Compound & Symmetry & Method & Remark & Result \\
\hline
ScMn7Fe5 & Cm & DFT (r2SCAN) & - & average Bader volume per Sc atom 11.5 Å3; average Bader volume per Mn atom 13.9 Å3; average Bader volume per Fe atom 14.2 Å3 \\
tetragonal GaSc2Si2 & No. 127 & DFT (r2SCAN) & metallic, and in good metals electrons carry most of the heat & Wiedemann–Franz electronic thermal conductivity at room temperature 28 W/m-K; B/G 1.51; longitudinal speed of sound 6.69 km s⁻¹; v_t 3.96 km s⁻¹; v_m 4.39 km s⁻¹; characteristic Debye temperature Θ 505 K; minimum lattice contribution to the thermal conductivity 1.2 W/m-K \\
orthorhombic Mo2RuSi & No. 71 & DFT (r2SCAN) & - & reflectance at 450 nm 58 %; reflectance at 550 nm 56 %; reflectance at 633 nm 57 %; reflectance at 650 nm 57 % \\
MnCoAl2 & P4/mmm & DFT (r2SCAN) & - & interband ε_2 averaged over 800–2500 nm 14 \\
triclinic Cu7Pt4 & No. 2 & DFT (r2SCAN) & - & avg. Bader charge (Pt) -0.48 e; avg. Bader charge (Cu) 0.28 e \\
Mn2WSi & Fm-3m & DFT (r2SCAN) & - & avg. Bader charge (Mn) -0.08 e; avg. Bader charge (W) 0.38 e; avg. Bader charge (Si) -0.21 e \\
cubic Co4NbRu & No. 216 & DFT (r2SCAN) & - & main component V_zz of the EFG tensor at Nb 0.00 ×10²¹ V/m²; main component V_zz of the EFG tensor at Co -4.29 ×10²¹ V/m²; η_Q(Co) 0.00; Co NQCC (absolute value) 43.6 MHz; maximum cobalt nuclear quadrupole resonance (NQR) frequency 9.35 MHz; main component V_zz of the EFG tensor at Ru 0.00 ×10²¹ V/m² \\
tetragonal GeMnNi14 & No. 123 & DFT (r2SCAN) & - & average Bader volume per Mn atom 10.0 Å3; average Bader volume per Ni atom 10.8 Å3; average Bader volume per Ge atom 12.5 Å3 \\